DFT results

Crystal	Space group	Case	measured	Method	Energy of formation [eV per atom]
monoclinic BNH	C2/m, No. 12	-	-	r2SCAN+rVV10	-0.83
SiP	P-3m1	-	SiP (Cmc21): formation enthalpy = -62 kJ/mol (298 K, relative to white phosphorus)	HSE06	-0.17
TeS2O8	C2	-	-	r2SCAN+rVV10	-1.20
rhombohedral MgSb<sub>2</sub>Te<sub>4</sub>	R-3m, No. 166	-	-	vdW-DF-cx	-0.31
RbGeF3	Pna21	-	-	r2SCAN	-2.63
orthorhombic ScTi<sub>2</sub>O<sub>4</sub>N	Cmcm, No. 63	-	-	r2SCAN	-3.12
rhombohedral Ti<sub>6</sub>Be<sub>2</sub>BC<sub>6</sub>	R-3m, No. 166	spin-restricted	-	r2SCAN	-0.77
tetragonal barium osmium iridium boride BaOs<sub>2</sub>Ir<sub>2</sub>B<sub>4</sub>	P-4, No. 81	-	-	r2SCAN	-0.34
orthorhombic Re-Os-Ir compound ReOs<sub>6</sub>Ir	Pmm2, No. 25	-	-	r2SCAN	-0.06
tetragonal calcium yttrium telluride Ca<sub>5</sub>Y<sub>2</sub>Te<sub>7</sub>	I4/mmm, No. 139	-	-	r2SCAN+rVV10	-1.81
monoclinic gallium aluminum telluride GaAlTe<sub>5</sub>	Cm, No. 8	-	-	r2SCAN+rVV10	-0.33
hexagonal Pb<sub>3</sub>Se<sub>2</sub>S	P6<sub>3</sub>/mmc, No. 194	-	-	r2SCAN+rVV10	-0.64